Relaxed structures from a DFT study of N on O's site in amorphous Ga-Zn oxide (Ga:Zn = 1:5)

They can include metastable forms and reference structures, such as a clean host or a free molecule. Learned potentials proposed many of the starting structures, and made any amorphous part.

A periodic cell (Ga12NO77Zn60, charge +1), relaxed in r2SCAN:
150
Lattice="12.2873 0 0 0 12.2873 0 0 0 12.2873" pbc="T T T"
Zn 11.764 5.473 0.12
O 6.799 8.703 0.055
Zn 3.107 9.783 0.241
Zn 7.98 0.942 0.44
O 2.489 3.871 0.372
O 4.552 10.938 0.363
Zn 10.862 0.679 0.519
Zn 8.641 5.667 0.568
O 1.098 6.334 0.699
O 9.441 2.125 0.946
O 11.853 8.973 1.006
Zn 1.598 0.19 1.134
O 0.192 1.585 1.054
O 4.108 5.954 1.203
O 3.275 1.227 1.348
Zn 10.361 7.717 1.259
Zn 8.974 10.34 1.274
O 7.391 11.677 1.351
Zn 5.601 4.734 1.546
O 10.361 5.684 1.466
O 10.384 11.566 1.734
O 7.184 5.908 1.763
Zn 7.047 7.905 1.842
O 2.462 8.794 1.817
Zn 4.502 12.102 1.849
Zn 2.19 5.13 1.855
Zn 0.778 7.743 1.958
O 8.918 8.628 2.248
Zn 3.82 7.46 2.304
Zn 11.847 10.414 2.295
Zn 11.955 2.629 2.598
Zn 2.855 2.524 2.784
O 1.166 11.409 2.777
Zn 8.961 2.557 2.866
O 4.545 3.59 2.927
O 5.487 8.174 2.909
O 1.241 3.708 3.04
Ga 7.249 12.056 3.23
O 5.691 0.798 3.257
O 7.333 3.459 3.304
Zn 2.361 9.98 3.348
Zn 10.489 5.515 3.439
O 11.633 7.225 3.427
O 2.57 6.323 3.496
O 4.098 10.848 3.458
O 8.683 0.768 3.708
O 10.507 3.538 3.737
Zn 7.361 5.422 3.723
Zn 10.299 12.001 3.754
O 11.613 1.186 3.945
Ga 5.825 2.615 3.861
Zn 9.878 8.359 4.028
Ga 5.321 9.574 4.014
O 10.928 10.138 4.092
O 6.97 10.434 4.092
Zn 3.919 5.075 4.184
Zn 1.106 0.492 4.262
O 2.763 1.399 4.373
O 8.958 6.371 4.427
Zn 0.993 6.956 4.482
Zn 4.164 0.162 4.618
O 5.71 5.498 4.753
O 1.604 8.871 4.834
Zn 0.998 3.913 4.942
Ga 10.802 2.311 5.279
Zn 0.125 9.985 5.285
O 5.331 2.219 5.631
O 2.837 4.146 5.57
O 4.689 8.814 5.609
Zn 7.774 10.209 5.845
Zn 5.199 6.921 5.872
O 0.469 5.836 5.987
O 9.108 8.693 6.022
O 1.06 11.728 5.97
O 10.483 0.407 6.17
O 12.265 2.887 6.19
O 9.185 2.686 6.346
Zn 8.424 6.676 6.261
Zn 2.76 8.412 6.282
O 7.532 12.122 6.273
O 4.418 11.651 6.415
Ga 3.815 2.89 6.485
Zn 5.885 0.669 6.777
Ga 8.845 0.891 6.848
O 3.474 6.69 6.916
Zn 2.114 5.323 7.044
Zn 11.296 6.106 7.113
O 11.651 10.128 7.147
Zn 2.616 12.032 7.098
Ga 11.888 11.994 7.095
O 6.688 6.551 7.193
Zn 4.942 9.983 7.222
O 2.794 1.683 7.433
Ga 10.067 9.178 7.506
O 6.848 9.654 7.461
O 9.522 5.532 7.587
Zn 6.062 4.772 7.672
Zn 0.959 2.378 7.816
Ga 9.179 3.698 7.909
O 4.402 3.995 7.887
O 2.099 8.729 8.113
O 11.028 7.737 8.211
O 1.318 4.214 8.483
Zn 6.425 7.994 8.492
Zn 0.331 8.99 8.537
O 0.02 0.687 8.581
O 5.766 1.144 8.627
O 8.761 1.03 8.682
O 7.522 4.099 8.778
Zn 3.482 7.251 8.795
O 9.428 10.371 8.754
O 4.69 8.821 8.859
Zn 7.519 10.541 8.946
O 2.805 11.624 9.046
O 10.518 3.279 9.105
Zn 3.939 1.053 9.161
Zn 3.104 3.992 9.392
Zn 10.595 1.383 9.461
Zn 8.439 5.789 9.51
O 7.915 7.631 9.637
Zn 3.055 9.796 9.569
Ga 7.196 0.869 9.715
Zn 12.073 4.408 9.696
O 3.169 5.916 10.143
Zn 1.329 0.064 10.185
Zn 10.901 7.562 10.241
O 11.676 9.482 10.214
N 3.161 2.301 10.378
Ga 10.269 10.717 10.4
O 6.931 11.461 10.433
O 1.679 1.965 10.472
O 12.232 6.225 10.475
Zn 6.865 3.686 10.85
O 10.688 0.134 10.919
O 2.266 8.764 11.073
O 7.583 1.906 11.154
O 8.512 4.712 11.198
Zn 1.703 6.861 11.161
Ga 8.23 8.4 11.287
O 11.61 3.741 11.544
O 9.111 10.01 11.609
Zn 9.747 3.281 11.674
O 9.632 7.267 11.708
Zn 3.833 5.165 11.788
Zn 0.55 9.651 11.77
O 1.43 11.357 11.857
O 5.357 3.843 12.002
Zn 0.976 2.862 12.085
Zn 6.307 10.575 12.079
Zn 3.85 2.442 12.201

A periodic cell (Ga12NO77Zn60, charge +1), relaxed in HSE06:
150
Lattice="12.2873 0 0 0 12.2873 0 0 0 12.2873" pbc="T T T"
Zn 11.77 5.492 0.11
O 6.801 8.702 0.05
Zn 3.125 9.746 0.253
Zn 7.968 0.946 0.447
O 2.501 3.866 0.381
O 4.55 10.924 0.354
Zn 10.867 0.671 0.516
Zn 8.631 5.687 0.576
O 1.107 6.332 0.689
O 9.431 2.116 0.951
O 11.859 8.967 0.998
Zn 1.595 0.185 1.135
O 0.187 1.583 1.06
O 4.106 5.966 1.205
O 3.279 1.216 1.33
Zn 10.36 7.722 1.256
Zn 8.963 10.34 1.259
O 7.385 11.67 1.351
Zn 5.59 4.744 1.545
O 10.36 5.684 1.454
O 10.379 11.557 1.726
Zn 2.191 5.132 1.85
O 7.177 5.914 1.768
Zn 7.032 7.91 1.839
O 2.465 8.789 1.829
Zn 4.496 12.091 1.838
Zn 0.785 7.739 1.942
O 8.917 8.629 2.241
Zn 3.818 7.451 2.329
Zn 11.835 10.403 2.293
Zn 11.958 2.622 2.611
Zn 2.86 2.512 2.766
O 1.156 11.396 2.775
Zn 8.954 2.548 2.889
O 4.543 3.586 2.926
O 5.481 8.192 2.912
O 1.244 3.699 3.032
O 5.69 0.798 3.249
Ga 7.237 12.05 3.221
O 7.326 3.454 3.312
Zn 10.475 5.516 3.431
O 11.631 7.224 3.414
Zn 2.359 9.979 3.351
O 2.559 6.316 3.498
O 4.095 10.849 3.456
O 8.669 0.751 3.706
O 10.502 3.53 3.743
Zn 7.348 5.419 3.729
Zn 10.297 12.005 3.733
Ga 5.818 2.611 3.854
O 11.605 1.183 3.955
Zn 9.881 8.359 4.019
Ga 5.312 9.58 4.021
O 10.927 10.142 4.093
O 6.952 10.446 4.104
Zn 3.91 5.062 4.184
Zn 1.099 0.476 4.261
O 2.752 1.387 4.35
O 8.952 6.364 4.429
Zn 0.982 6.958 4.482
Zn 4.161 0.167 4.609
O 5.691 5.517 4.74
O 1.595 8.869 4.839
Zn 1.018 3.888 4.934
Ga 10.801 2.308 5.287
Zn 0.126 9.997 5.285
O 5.326 2.214 5.621
O 2.842 4.136 5.578
O 4.676 8.816 5.606
Zn 7.78 10.211 5.842
Zn 5.186 6.919 5.887
O 0.463 5.838 5.984
O 9.122 8.697 6.022
O 1.063 11.732 5.978
O 10.488 0.425 6.194
O 12.269 2.881 6.179
Zn 8.428 6.679 6.264
Zn 2.754 8.412 6.287
O 7.55 12.116 6.317
O 9.191 2.686 6.363
O 4.421 11.65 6.406
Ga 3.831 2.897 6.494
Zn 5.888 0.665 6.768
Ga 8.854 0.897 6.874
O 3.459 6.689 6.922
Zn 2.1 5.32 7.029
Zn 11.299 6.124 7.111
O 11.655 10.142 7.146
Zn 2.628 12.045 7.1
Ga 11.896 12.003 7.096
O 6.684 6.544 7.188
Zn 4.956 9.979 7.212
O 2.802 1.692 7.427
O 6.852 9.637 7.449
Ga 10.082 9.185 7.498
O 9.53 5.537 7.584
Zn 6.088 4.759 7.679
Zn 0.965 2.383 7.804
Ga 9.199 3.71 7.912
O 4.422 3.997 7.885
O 2.098 8.741 8.118
O 11.034 7.751 8.206
O 1.322 4.214 8.483
Zn 6.429 7.988 8.486
Zn 0.329 9.005 8.533
O 0.026 0.691 8.58
O 5.766 1.145 8.614
O 8.754 1.028 8.705
O 9.443 10.368 8.747
O 7.546 4.103 8.786
Zn 3.48 7.257 8.795
O 4.693 8.819 8.855
Zn 7.543 10.548 8.91
O 2.813 11.63 9.046
O 10.534 3.283 9.098
Zn 3.944 1.062 9.161
Zn 3.111 3.995 9.38
Zn 10.6 1.384 9.453
Zn 8.434 5.779 9.53
Zn 3.068 9.8 9.563
Ga 7.176 0.855 9.713
Zn 12.085 4.407 9.706
O 7.899 7.615 9.651
O 3.174 5.919 10.149
Zn 1.351 0.075 10.186
Zn 10.91 7.583 10.245
O 11.672 9.495 10.213
N 3.154 2.305 10.379
Ga 10.264 10.722 10.398
O 6.911 11.438 10.396
O 1.707 1.971 10.485
O 12.228 6.235 10.469
O 10.664 0.136 10.918
Zn 6.879 3.672 10.878
O 2.269 8.772 11.072
O 7.475 1.867 11.176
O 8.52 4.696 11.223
Zn 1.704 6.864 11.152
Ga 8.226 8.399 11.285
O 11.634 3.749 11.554
O 9.103 10.007 11.593
Zn 9.784 3.318 11.745
O 9.626 7.27 11.703
Zn 3.835 5.167 11.796
Zn 0.555 9.662 11.763
O 1.408 11.37 11.854
O 5.359 3.861 12.008
Zn 0.991 2.852 12.098
Zn 6.298 10.57 12.052
Zn 3.866 2.451 12.194

A periodic cell (Ga12O78Zn60), relaxed in r2SCAN:
150
Lattice="12.2873 0 0 0 12.2873 0 0 0 12.2873" pbc="T T T"
Zn 11.652 5.507 0.045
O 6.842 8.628 0.03
Zn 3.242 9.492 0.276
O 4.551 10.77 0.429
Zn 10.89 0.619 0.513
Zn 8 0.875 0.513
O 2.453 3.597 0.662
Zn 8.587 5.641 0.696
O 1.032 6.273 0.666
O 9.431 2.081 1.018
O 4.123 6.008 0.957
O 11.891 8.97 0.988
O 0.159 1.563 1.133
Zn 1.611 0.16 1.157
O 3.33 1.107 1.228
Zn 10.395 7.698 1.287
Zn 8.978 10.323 1.312
O 7.372 11.607 1.4
Zn 5.47 4.664 1.514
O 10.339 5.617 1.482
Zn 2.249 5.164 1.732
O 7.06 5.866 1.775
Zn 7.063 7.879 1.848
O 10.39 11.543 1.759
Zn 0.775 7.699 1.924
O 2.478 8.693 1.861
Zn 4.47 12.006 1.884
Zn 3.895 7.359 2.31
O 8.928 8.601 2.253
Zn 11.85 10.373 2.315
Zn 2.78 2.526 2.594
Zn 11.926 2.623 2.693
O 5.486 8.229 2.848
O 1.168 11.37 2.783
Zn 8.909 2.518 2.938
O 4.511 3.556 2.905
O 1.172 3.748 3.078
O 5.663 0.756 3.291
Ga 7.212 12.014 3.279
O 7.283 3.42 3.381
O 2.601 6.259 3.411
O 11.623 7.191 3.407
Zn 2.353 9.928 3.36
Zn 10.451 5.49 3.464
O 4.069 10.826 3.517
O 8.66 0.71 3.748
Zn 7.288 5.396 3.736
O 10.438 3.517 3.785
Zn 10.294 11.973 3.763
Ga 5.759 2.565 3.886
O 11.571 1.165 4.01
Zn 9.861 8.351 4.056
Ga 5.296 9.544 4.053
O 10.949 10.118 4.113
O 2.733 1.393 4.202
Zn 3.86 4.98 4.208
O 6.946 10.401 4.152
Zn 1.084 0.49 4.271
O 8.896 6.39 4.359
Zn 1.031 6.953 4.422
Zn 4.076 0.163 4.686
O 5.605 5.584 4.655
O 1.593 8.837 4.851
Zn 1.015 3.959 4.957
Ga 10.744 2.316 5.341
Zn 0.154 10.012 5.339
O 4.655 8.758 5.617
O 5.258 2.168 5.667
O 2.852 4.136 5.679
Zn 7.751 10.194 5.907
O 0.578 5.864 5.969
Zn 5.163 6.868 5.951
O 9.105 8.688 6.023
O 1.05 11.788 6.013
O 12.232 2.943 6.176
Zn 8.364 6.647 6.228
O 10.473 0.496 6.294
O 9.113 2.696 6.386
Zn 2.745 8.428 6.371
O 7.497 12.11 6.354
O 4.385 11.598 6.462
Ga 3.833 2.895 6.618
Zn 5.825 0.622 6.856
Ga 8.791 0.92 6.922
Zn 11.334 6.129 6.992
O 3.433 6.742 7.113
O 11.575 10.215 7.135
Zn 2.123 5.327 7.152
O 6.662 6.515 7.183
Zn 4.939 9.901 7.246
Ga 11.895 12.056 7.162
O 9.595 5.531 7.304
Zn 2.583 11.806 7.259
O 2.786 1.615 7.458
Ga 10.064 9.162 7.512
O 6.829 9.557 7.488
Zn 0.962 2.375 7.706
Ga 9.146 3.838 7.882
O 2.064 9.461 7.854
O 4.3 3.912 8.117
Zn 5.912 4.905 8.146
O 11.152 7.767 8.139
O 1.254 4.155 8.515
Zn 0.359 9.121 8.497
Zn 6.466 7.883 8.616
O 0.073 0.773 8.667
O 5.72 1.195 8.704
O 8.709 0.97 8.754
O 9.429 10.361 8.765
O 7.567 4.104 8.861
O 4.664 8.801 8.912
O 10.485 3.306 9.041
Zn 3.97 6.962 8.995
Zn 7.527 10.412 8.98
Zn 3.885 1.153 9.181
O 2.897 11.701 9.227
Zn 10.529 1.445 9.486
Zn 2.91 3.92 9.587
Zn 11.954 4.443 9.632
O 8.188 7.755 9.583
Zn 3.078 9.782 9.56
Ga 7.149 0.765 9.761
O 5.794 6.131 9.85
Zn 7.893 5.844 9.872
Zn 10.838 7.558 10.145
Zn 1.442 0.279 10.217
O 3.045 5.798 10.243
O 11.672 9.485 10.197
Ga 10.28 10.739 10.396
O 6.851 11.347 10.421
O 2.73 2.118 10.46
O 12.157 6.206 10.462
Zn 6.858 3.541 10.849
O 10.561 0.181 10.924
O 2.236 8.761 11.074
O 7.476 1.767 11.236
Zn 1.673 6.803 11.166
Ga 8.326 8.416 11.309
O 8.427 4.633 11.371
Zn 4.659 5.674 11.421
O 11.603 3.681 11.505
O 9.151 10.037 11.647
Zn 0.568 9.737 11.743
Zn 9.736 3.284 11.818
O 9.682 7.236 11.753
O 1.126 11.57 11.805
O 5.288 3.769 11.925
Zn 3.811 2.47 12.141
Zn 6.307 10.501 12.097
Zn 0.87 2.944 12.283
